When a cadmium dopant on a magnesium site in pyrite-type MgO2 (1 of 16 replaced) is calculated with HSE06, the substitution energy E_sub is 4.0 eV.